{"compound": "Si(110) with a monolayer of H in on-top sites (one per top-layer Si)", "system": "recoil ejection of SiH from the surface, kick along the outward normal to the group SiH as a whole, which has 3 Si-Si bonds to the surface and whose Si lies 1.22 Å below the highest atom, 1.25 nm² cell at 0 K, one trajectory after a recoil of 10.53 eV", "method": "r²SCAN molecular dynamics", "force pulling the SiH back (at 6.55 fs) [eV/Å]": 3.20, "force pulling the SiH back (at 13.41 fs) [eV/Å]": 4.27, "force pulling the SiH back (at 21.27 fs) [eV/Å]": 3.95, "force pulling the SiH back (at 29.22 fs) [eV/Å]": 3.39, "force pulling the SiH back (at 42.22 fs) [eV/Å]": 2.74, "force pulling the SiH back (at 55.64 fs) [eV/Å]": 1.58}